Calculated properties

formula & case & method & remark & barrier height from the separately adsorbed reactants [eV] \\
\hline
reaction Ru(tmm)(CO)3* + O* → Ru(CO)3* + CH2C(CH2)CH2O* on Ru(0001) precovered with 5.0 O per nm² & 1.59 nm² cell, tmm: trimethylenemethane & optB88-vdW//rev-vdW-DF2 & the same calculation in rev-vdW-DF2 missed its lab check on clean surfaces' barriers; the barrier may be too low, as DFT didn't follow the whole path; DFT didn't follow the whole path; the saddle is mainly another motion than the bond's breaking & 1.43 \\
step in which adsorbed Ir(CH2CHCH2)2 and adsorbed O react to give adsorbed Ir(CH2CHCH2)(CH2CHCH) and adsorbed OH on Ir(111) & - & optB88-vdW//rev-vdW-DF2 & the same calculation in rev-vdW-DF2 missed its lab check; the barrier may be far too high, as the path may not begin at the reactant's lowest pose & 1.34 \\
step in which adsorbed MoO(OH)Br2 and adsorbed H react to give adsorbed MoOBr2 and adsorbed H2O on Mo(111) & - & optB88-vdW//rev-vdW-DF2 & the same calculation in rev-vdW-DF2 missed its lab check; the barrier may be far too high, as the path may not begin at the reactant's lowest pose; only an estimate, as no saddle converged; further bonds break past the saddle & 1.28 \\
step in which adsorbed Rh(C2H5)(PF3)2 and adsorbed H react to give adsorbed Rh(PF3)2 and adsorbed C2H6 on Rh(111) & - & r²SCAN+rVV10//rev-vdW-DF2 & the same calculation in rev-vdW-DF2 missed its lab check; the slab's lower magnetic state isn't used & 0.84 \\
reaction Ni(EtCp)2* + H* → Ni(EtCp)* + EtCpH* on Si-terminated NiSi2(111) & EtCpH: 1-ethylcyclopentadiene & rev-vdW-DF2 & this method missed its lab check; the path may rise further; only an estimate, as no saddle converged & 1.18 \\
reaction TaF5* + H* → TaF4* + HF* on Al-terminated Al3Ta(110) & - & r²SCAN+rVV10//rev-vdW-DF2 & the same calculation in rev-vdW-DF2 missed its lab check; the saddle has no imaginary mode on a rigid slab & 1.64 \\
Cu(acac)2* + O* → Cu(CH3C(O)CHC(CH2)O)(acac)* + OH* on Cu(111) & acac: acetylacetonate & r²SCAN+rVV10//rev-vdW-DF2 & the same calculation in rev-vdW-DF2 missed its lab check; the barrier may be too low, as DFT didn't follow the whole path; a lower minimum lies just before the saddle & 0.38 \\
surface reaction Si2H6* + F* → SiH3SiH2* + HF* on the Ru/Si-terminated (110) surface of CsCl-type RuSi & - & r²SCAN+rVV10//rev-vdW-DF2 & the same calculation in rev-vdW-DF2 missed its lab check; an adsorbate has partly split & 1.50 \\